DFT results

At the HSE06 ΔSCF on r2SCAN geometries level, an O atom (neighbours Zn at 1.88 Å (which has 3 O), Zn at 2.00 Å (4 O), Zn at 2.03 Å (4 O), Zn at 2.06 Å (5 O)) in amorphous InGaZnO4 of low density (5.24 g/cm³) (defect-free, quenched sample 5) (remark: not checked against measurements; a learned potential made the glass) shows a ΔEB(O 1s) with respect to the pristine-film O average of 0.21 eV.
According to HSE06 ΔSCF on r2SCAN+rVV10 geometries, an O atom (in C9H17HfN2O3; bonded to H and O; donating an H bond to O) of the adsorbed product of the step O-Hf(C5H5)(NMe2)2* + O3 → O-Hf(C5H5)(NMe2)(NMeCH2-OOOH)* (earlier: HfCp(NMe2)3 binds at O-H and loses NMe2 as HNMe2) on silanol-terminated SiO₂ (α-cristobalite, (101) face) with 4.9 single ≡Si–OH sites per nm² (coverage = 0.61/nm2) (remark: not checked against measurements; the product may have lower forms; less sure, as electrons probably drifted into a level that the hole pulls down) has a ΔBE(O 1s) vs. O bonded to O in O₃(g) of -2.51 eV.